First-principles data

- Zr at the Σ11 (332)[1-10] symmetric tilt grain boundary in fcc Cu, one solute atom per 1.20 nm²: r²SCAN (remark: not checked against measurements) solute segregation energy at the fracture surface, lowest-energy site of both surfaces, relative to a substitutional site in bulk Cu (negative means attraction to the surface) -0.52 eV